Simulation summary

crystal; symmetry; theory; remark; result
hexagonal InFeO3; -; PBEsol+DMFT at 600 K, paramagnetic; -; "largest DMFT instantaneous on-site magnetic moment (z component) 4.71 μ_B; largest dynamically screened local magnetic moment along a single axis in the paramagnetic phase (DMFT) 4.7 μ_B; calculated energy gap of the paramagnetic state from dynamical mean-field theory 2.8 eV"
CrCs2Br4; P4/mmm, no. 123; PBEsol+DMFT at 600 K, paramagnetic; -; "largest DMFT instantaneous on-site magnetic moment (z component) 4.10 μ_B; largest dynamically screened local magnetic moment along a single axis in the paramagnetic phase (DMFT) 4.0 μ_B; calculated energy gap of the paramagnetic state from dynamical mean-field theory 2.2 eV"
Fe2La2O3S2; I4/mmm, no. 139; PBEsol+DMFT at 600 K, paramagnetic; -; "largest DMFT instantaneous on-site magnetic moment (z component) 3.82 μ_B; largest dynamically screened local magnetic moment along a single axis in the paramagnetic phase (DMFT) 3.8 μ_B; calculated energy gap of the paramagnetic state from dynamical mean-field theory 2.2 eV"
Fe2Pr2O3Se2; I4/mmm, no. 139; PBEsol+DMFT at 600 K, paramagnetic; "4f moments left out; 4f levels left out"; "largest DMFT instantaneous on-site magnetic moment (z component) 3.82 μ_B; largest dynamically screened local magnetic moment along a single axis in the paramagnetic phase (DMFT) 3.8 μ_B; calculated energy gap of the paramagnetic state from dynamical mean-field theory 2.1 eV"
double perovskite Mn2YBaO6; C2/m, no. 12; PBEsol+DMFT at 600 K, paramagnetic; -; "largest DMFT instantaneous on-site magnetic moment (z component) 3.59 μ_B; largest dynamically screened local magnetic moment along a single axis in the paramagnetic phase (DMFT) 3.4 μ_B; DMFT bandgap Eg in the PM phase 0.0 eV"
VMnLiO4; Cmcm, no. 63; PBEsol+DMFT at 600 K, paramagnetic; -; "largest DMFT instantaneous on-site magnetic moment (z component) 4.82 μ_B; largest dynamically screened local magnetic moment along a single axis in the paramagnetic phase (DMFT) 4.8 μ_B; calculated energy gap of the paramagnetic state from dynamical mean-field theory 2.5 eV"